Computed values

According to r²SCAN, Sr4S3 (space group R-3m) has a formation energy of -2.07 eV atom⁻¹. According to r2SCAN+rVV10, YCuAlP (space group P4/nmm) has a formation energy of -0.66 eV atom⁻¹. According to rev-vdW-DF2, BeBrCl (space group Cmc21) has a formation energy of -1.31 eV atom⁻¹. In experiments on Bi2S3 (orthorhombic, Pnma), the formation enthalpy is -143.1 kJ/mol, or -0.2966 eV/atom (298 K). At the r2SCAN+rVV10 level, rhombohedral bismuth(III) sulfide (space group R-3m, #166) (spin-restricted) shows a formation energy of -0.42 eV atom⁻¹. At the r2SCAN+U level, triclinic Ni2InGaO5 (space group P-1, #2) shows a formation energy of -1.67 eV atom⁻¹. According to r²SCAN, tetragonal Ba2TiTaO6 (space group P4/mmm, #123) has a formation energy of -3.32 eV atom⁻¹. According to r²SCAN, monoclinic Ta3B (space group P2/m, #10) has a formation energy of -0.44 eV atom⁻¹. At the r²SCAN level, tetragonal LiSrCuO2 (space group P4122, #91) shows a formation energy of -1.88 eV atom⁻¹. According to r²SCAN, CuIn2WO4 (space group P21/c) has a formation energy of -1.38 eV atom⁻¹. In the lab, FeAl2 (P-1) shows a formation enthalpy of -81.59 kJ/mol (298 K). According to r²SCAN, orthorhombic FeAl2 (space group Fddd, #70) (spin-restricted) has a formation energy of -0.18 eV atom⁻¹. At the r²SCAN level, monoclinic Sr4HfTiO8 (space group C2/m, #12) shows a formation energy of -3.39 eV atom⁻¹. At the r²SCAN level, VNiSi2 (space group P21) shows a formation energy of -0.40 eV atom⁻¹.